At the DFT (r2SCAN) level, orthorhombic Pt$_2$IrRh in Pmm2 shows a mean imaginary part of the interband dielectric function from 800 to 2500 nm of 109.
At the DFT (r2SCAN) level, cubic AuAgHfMg in F-43m shows a plasma energy ħω_p of 4.96 eV, a r.m.s. Fermi speed of 6.50 ×10⁵ m/s and a resistivity–mean free path product (ρλ) of 13.6 ×10⁻¹⁶ Ω m².
According to r2SCAN+rVV10, triclinic C$_{18}$H$_{13}$Cl$_2$NO$_2$ in P-1 has an average QTAIM atomic volume of C of 9.8 Å³, an average QTAIM atomic volume of H of 6.5 Å³, an average QTAIM atomic volume of O of 16.1 Å³, an average QTAIM atomic volume of N of 15.4 Å³ and an average QTAIM atomic volume of Cl of 30.9 Å³.
At the DFT (r2SCAN) level, monoclinic STPP in C2/c shows a stiffness coefficient c$_{11}$ of 73.7 GPa, a stiffness coefficient c$_{12}$ of 23.0 GPa, a stiffness coefficient c$_{13}$ of 37.1 GPa, a stiffness coefficient c$_{22}$ of 82.0 GPa, a stiffness coefficient c$_{23}$ of 24.4 GPa and a stiffness coefficient c$_{33}$ of 77.3 GPa.
According to DFT (r2SCAN), monoclinic LiPSe$_2$ in Cc has an E above hull of 71 meV atom⁻¹, a cohesive energy per atom of 3.10 eV per atom and a mass density of 3.71 g cm⁻³.
According to DFT (r2SCAN), Ta2Ni3Ga in P63/mmc has an imaginary part of the interband dielectric function at 0.5 eV of 62, an imaginary part of the interband dielectric function at 0.75 eV of 59, an imaginary part of the interband dielectric function at 1 eV of 50, an imaginary part of the interband dielectric function at 1.25 eV of 43, an imaginary part of the interband dielectric function at 1.5 eV of 32 and an imaginary part of the interband dielectric function at 2 eV of 24.
According to r2SCAN+rVV10, monoclinic C$_7$H$_5$CuN$_4$S in P2$_1$/c has a stiffness coefficient c$_{46}$ of 1.0 GPa.
At the DFT (r2SCAN) level, tetragonal Pt$_2$TiMgSr in I-4m2 shows an imaginary part of the interband dielectric function at 3 eV of 9.5 and an imaginary part of the interband dielectric function at 5 eV of 7.2.